Simulation summary

r2SCAN+rVV10 predicts that Pt2Te3S [No. 186] has an atomic volume of 23.7 Å³/atom.

r2SCAN+D4 predicts that BiSbSe3 [No. 14] has an atomic volume of 28.7 Å³/atom.

r2SCAN+rVV10 predicts that BaSrZnTeO6 [No. 129] has an atomic volume of 12.9 Å³/atom.

r2SCAN+U predicts that Ba2NiIrO6 [No. 156] has an atomic volume of 13.4 Å³/atom.